Computed values

| Compound | Symmetry | Method | Remark | Result | expt. |
|---|---|---|---|---|---|
| tetragonal Au1 Te2 Tl1 | #127 | r²SCAN with spin-orbit coupling | - | signed inversion gap at the r2SCAN level (positive if normal, negative if inverted) 1.09 eV | - |
| rock-salt SrS | Fm-3m | DFT-HSE06 | - | computed minimum direct band gap 3.99 eV | smallest direct gap 4.83 eV (NaCl structure, 2 K, at X) |
| rhombohedral Ba2 Na1 O1 | #166 | r²SCAN+rVV10 | - | volume 34 Å³ per atom | - |
| monoclinic F24 Lu4 Na7 Rb5 | #3 | DFT-r2SCAN | - | formation energy -3.5 eV atom⁻¹ | - |
| orthorhombic Al3 N1 Na4 O15 Si3 | #37 | DFT-r2SCAN | without LO-TO splitting | maximum zone-center phonon frequency (no LO-TO splitting) 1414 cm-1 | - |
| LiAgZnS2 | P2/m | r²SCAN, of the electrons alone, at long wavelengths | - | birefringence δ 0.165; optical index n 2.531 | - |
| monoclinic antimony chloride oxide | #11 | r²SCAN+D4 | - | density ρ 4.28 g/cm³ | SbOCl (P21/c): density 4.31 g/cm³ (directly measured density) |
| rhombohedral Ca1 O6 Pb1 Ti2 | #146 | DFT-HSE06 | - | computed minimum direct band gap 3.67 eV | - |
| orthorhombic barium zinc fluoride | #36 | DFT-r2SCAN | - | d$_{h}$ 7.6 pC/N; minimum principal converse piezoelectric coefficient d with the field along the polar axis -6.5 pC/N; max. piezoelectric shear coefficient d$_{shear}$ 23.4 pC/N | - |
| orthorhombic Ca1 Cu2 Pb1 Te3 | #62 | DFT-r2SCAN | - | high-frequency dielectric constant ε$_{∞}$ 12.01 | - |
| alpha-bismuth(I) bromide | - | r²SCAN+rVV10, averaged at 300 K | - | average effective mass of holes 0.62 m₀ | - |
| orthorhombic Ca4 Ga3 Te1 | #63 | r²SCAN, from the Fermi surface | - | average plasma frequency 2.71 eV | - |
| hexagonal B4 Li1 Nb1 | #191 | DFT-r2SCAN | - | formation energy -0.5 eV atom⁻¹ | - |
| YPd2Be5 | P-6m2 | DFT-PBEsol | - | density ρ 6.07 g/cm³; N(E$_{F}$) 0.42 per eV per atom | - |
| rhombohedral O6 Pb4 Rb3 Tl1 | #146 | DFT-r2SCAN | - | density ρ 6.87 g/cm³; E$_{coh}$ 3.60 eV atom⁻¹ | - |
| tetragonal Ag1 In1 Te4 Zn2 | #121 | r²SCAN, of the electrons alone, at long wavelengths | - | birefringence δ 0.017; optical index n 2.951 | - |
| hexagonal C2 Hf4 In1 S1 | #187 | DFT-r2SCAN | - | resistivity ρ at 300 K 16 μΩ-cm | - |
| PtSc6Br10 | P-1 | r²SCAN+rVV10 | - | net spin moment 0.0 μB/atom | - |
| tetragonal Bi1 Hf1 Hg1 | #129 | anisotropic Eliashberg theory in PBEsol | - | critical temperature within the anisotropic Migdal–Eliashberg formalism 0.0 K | - |
| cubic Ba1 Ir2 | #227 | r²SCAN+rVV10 | - | computed band gap 0.0 eV | - |
| orthorhombic Cd1 Zn1 | #62 | DFT-r2SCAN | - | volume 19 Å³ per atom | - |
| rhombohedral Ac1 I6 K3 | #148 | DFT-HSE06 | - | computed minimum direct band gap 5.17 eV | - |
| chlorargyrite (silver monochloride) | - | DFT-r2SCAN | - | density ρ 5.58 g/cm³; energy relative to competing phases -160 meV atom⁻¹; E$_{coh}$ 2.73 eV atom⁻¹ | density 5.56 g/cm³ (single crystal, 293 K), cohesive energy 545 kJ/mol, or 2.82 eV per atom (heats of formation) |
| Tl3SbTe3 | R3m | r²SCAN+rVV10 | - | computed band gap 0.6 eV | - |
| tetragonal Mo2 Se1 | #129 | r²SCAN+rVV10, from the Fermi surface | - | average plasma frequency 4.55 eV | - |
| orthorhombic Tilden's reagent | #62 | HSE06+D3 | - | computed band gap 3.5 eV | - |
| Cs2SnBi2 | Ibam | DFT-r2SCAN | - | net spin moment 0.0 μB/atom | - |
| rhombohedral nitrosyl hexafluorophosphate | #146 | optB86b-vdW | - | formation energy -2.0 eV atom⁻¹ | - |
| rhombohedral Cl2 Hf1 Zr1 | #160 | r²SCAN+rVV10 | - | computed band gap 0.0 eV | - |
| tetragonal Cs1 Hg1 Ta1 Te4 | #82 | DFT-HSE06 | - | computed band gap 2.0 eV | - |
| SrTa2V2O11 | Cm | DFT-r2SCAN | - | formation energy -3.0 eV atom⁻¹ | - |
| TlBa2NbO6 | Fm-3m | the Wannier-Mott model (on r²SCAN's masses and permittivity) | by the Wannier-Mott model | computed exciton binding energy included in the optical gap 0.15 eV | - |